DFT results

crystal; space group; theory; Drude plasma frequency [eV]; Fermi-surface rms average of v_F [×10⁵ m/s]; interconnect figure of merit ρλ [×10⁻¹⁶ Ω m²]; minimum plasma frequency [eV]; max. plasma freq. [eV]; ρ_0λ along the best axis [×10⁻¹⁶ Ω m²]
CrFeRu2; P4/mmm; r2SCAN; 6.39; 4.67; 6.16; 5.94; 6.61; 5.77
GeLaNRu; No. 129; r2SCAN; 2.61; 3.72; 27.9; 1.80; 2.93; 21.9